First-principles data

1. single oxygen vacancy flanked by 2 N that substitute for 2 O, near the interface of amorphous SiO₂ on amorphous InGaZnO₄, within non-crystalline InGaZnO₄, 6.4 Å from interface no. 1: TASK (remark: one site in one model; a metastable level in HSE06; the glass itself may hold the carrier; a nearby site is lower; a lower state of another sort isn't counted; the defect moves or rebonds away from this site; includes a wider rearrangement of the stack; the same calculation in HSE06 missed its lab check) Fermi level above the amorphous InGaZnO₄ VBM at which charge states +2 and +1 have equal formation energy 0.10 eV, Fermi level above the amorphous InGaZnO₄ VBM at which charge states +1 and 0 have equal formation energy 0.80 eV
2. N_O near the a-Al₂O₃/a-InGaZnO₄ interface, mixed In/Zn coordination (2 In, 2 Zn), 1.8 Å inside a-InGaZnO₄ from interface 2: HISS (remark: one site in one model; the glass itself may hold the carrier; includes a wider rearrangement of the stack; not converged with the cell's size; an unsure charge correction; the same calculation in HSE06 missed its lab check) Fermi level above the amorphous InGaZnO₄ VBM at which charge states +4 and -1 have equal formation energy 2.69 eV
3. W replacing Ga, plus added H, near the interface of an amorphous HfO₂ layer on amorphous InGaZnO₄, within non-crystalline InGaZnO₄, 1.4 Å from interface no. 1: r²SCAN (remark: one site in one model; one charge is only metastable; includes a wider rearrangement of the stack; not checked against measurements) Fermi level above the amorphous InGaZnO₄ VBM at which charge states +2 and +1 have equal formation energy 3.24 eV